DFT results

## Ta(N(CH3)2)(NH2) adsorbed on N-terminated ε-TaN(10-11)
rev-vdW-DF2 results
remark: this method missed its lab check
E_f (vs. Ta(s), CH₄(g), NH₃(g), H₂(g)): -0.67 eV

## electron-induced ion-pair dissociation of gaseous RuCl(CO)₄ into CO⁺ and RuCl(CO)₃⁻
PBE0-D3(BJ)//ωB97X-D3(BJ) results
remark: not checked against measurements
thermochemical threshold at 0 K: 12.34 eV

## adsorbed ruthenium cluster of 5 atoms on clean IrO₂(110), non-reacted adsorption configuration
r2SCAN+rVV10 results
remark: this method missed its lab check; may include a change of the surface itself; the thin slab distorts
energy of the heaped or upright form less the flat-lying form: -0.38 eV

## wurtzite-type AlN with calcium substituted on 8.33% and hafnium on 8.33% of the cation sites, (0001)-oriented film at 0% biaxial strain, single Al₄₀Ca₄Hf₄N₄₈ special quasirandom structure
DFT (PBEsol) results
remark: not checked against measurements
a: 3.210 Å
lattice constant c: 5.044 Å

## +2 charge state of a peroxide created by self-trapping of holes in a-In-Zn-O (In-to-Zn ratio of 1 to 1), Fermi level at the conduction band minimum, against the perfect film
HSE06 hybrid DFT results
remark: a learned potential made the glass; not checked against measurements, and a related check on crystals missed
standard deviation over sites at the top of the valence band of the formation energy (charge +2): 0.50 eV

## one F atom replacing one O atom in amorphous In-Ga-Zn oxide (In:Ga:Zn atomic ratio 3:2:1), O site with bonds to Ga (1.86, 1.95 Å) and In (2.15 Å) before defect formation, εF at the CBM, μ = ½E(F₂) and ½E(O₂)
DD-PBE0 results
remark: a learned potential made the glass; not checked against measurements; one site in one model; includes a lasting rearrangement of the glass
formation energy in charge state +1: -0.71 eV

## surface reaction Rh(PF₃)₄_ads → Rh(PF₃)₃_ads + PF₃_ads over Rh(111)
harmonic transition-state theory on optB88-vdW//rev-vdW-DF2 results
remark: the same calculation in rev-vdW-DF2 missed its lab check on barriers
log10(k1/s⁻¹), forward step, T = 200 °C: 11.6
log10(k1/s⁻¹), forward step, T = 300 °C: 11.8
log10(k1/s⁻¹), forward step, T = 400 °C: 11.9

## zinc-blende InAs [F-43m, No. 216], B on the As site (B_As), defect charge of -2
DFT (PBEsol) results
remark: the host's gap nearly or wholly closes in this functional
harmonic boron–indium stretch constant for the 4 closest indium atoms: 6.7 eV/Å²

## hydrolysis of the B–F bond in [B(OH)₃–F]⁻ by H2O in aqueous solution, 3 further explicit waters, in pure water, dissociative path
ωB97M-V/SMD//B3LYP-D4 results
remark: this method missed its lab check
Gibbs free energy of the reactant complex relative to the separated reactants at 25 °C: 8.1 kJ mol⁻¹
Gibbs energy of the first transition state relative to the separated reactants (B-F breaks, 25 °C): 34.5 kJ/mol
G_INT − ΣG(isolated reactants) at 25 °C for the bond-broken intermediate with the vacated site unoccupied: 5.8 kJ mol⁻¹
Gibbs energy at 25 °C of the second transition state, where the boron–oxygen bond forms, referenced to infinitely separated reactants: 41.3 kJ mol⁻¹
ΔG of the product complex vs. separated reactants (25 °C): 36.9 kJ mol⁻¹

## gaseous Te2⁻, doublet, anion of: ditellurium
ωB97X-D3(BJ) results
zero-point energy: 0.016 eV
harmonic vibrational frequency: 251 1/cm

## H₃O⁺-assisted cleavage of the Ti–N bond in Ti(OH)₃-NHTi(OH)₃ (a model cluster for the oxidized titanium nitride surface) by HF in water, 3 more waters included explicitly, 1 mol dm⁻³ etchant with its components already associated, metal first takes up the new ligand
B3LYP-D4/C-PCM results
remark: this method missed its lab check; the metal has fewer neighbors than in many solids, so may react far more easily than its film; the metal may hold too few waters; ωB97M-V's barriers on metals are below measured ones; forms with a further bridge, which can be much lower, were left out
increase in Gibbs energy at 25 °C across the pair of points setting the barrier in ωB97M-V: 23.6 kJ mol⁻¹

## amorphous InGaZnO_x (In/Ga/Zn molar ratio 3/1/1), O atom (bonded to 2 In and 1 Ga; 2.81 Å from the defect) at an O vacancy (charge +2; the missing O was bonded to 3 In; nearest metals In at 2.6 Å, In at 2.6 Å, In at 2.7 Å, In at 3.1 Å and In at 3.5 Å)
HSE06 on r2SCAN geometries results
remark: such values missed their lab check; a learned potential made the glass
¹⁷O NMR quadrupolar coupling parameter C_Q: -5.71 MHz

## N(CH₃)₂* + H₂O* → HN(CH₃)₂* + OH* on Mo(110)
optB88-vdW//rev-vdW-DF2 results
remark: not checked against measurements
reaction energy with each species adsorbed separately: -0.74 eV

## Ga [Cmcm], r2SCAN structure, axes a < c < b
HSE06 + Boltzmann transport with a constant mean free path results
remark: not checked against measurements; the lattice has imaginary phonons at 295 K in one or more functionals
orbital MR (B ⊥ I, Bλ = 100 T nm, three-axis average): 0.85 %
orbital MR (B ⊥ I, Bλ = 1000 T nm, three-axis average): 26 %
ordinary (orbital) longitudinal magnetoresistance averaged over three axes at a field–mean-free-path product of 100 T nm: 0.37 %
ordinary (orbital) longitudinal magnetoresistance averaged over three axes at a field–mean-free-path product of 1000 T nm: 9.9 %

## wurtzite BeO [P63mc], interstitial Cl
HSE06 hybrid DFT results
remark: a lower state may be missing; the guest may have taken a host atom's site; this method missed its lab check
most positive stable charge: 1 e
q_min (lowest stable charge state): -1 e

## indium zinc oxide (amorphous, 1 In per 3 Zn), H atom (neighbours Zn at 1.63 Å (which has 3 O), Zn at 1.73 Å (3 O); nearest O at 2.50 and 2.60 Å) at interstitial H (charge -1; as H on metal; nearest metals Zn at 1.6 Å, Zn at 1.7 Å, Zn at 2.6 Å, Zn at 2.6 Å and Zn at 2.8 Å)
LAK on r2SCAN geometries results
remark: such values missed their lab check, which had only other elements; a learned potential made the glass; usually not the lowest form at this charge; includes a lasting rearrangement of the glass
²H NMR quadrupolar coupling parameter C_Q: 0.058 MHz
electric-field-gradient (EFG) asymmetry η: 0.50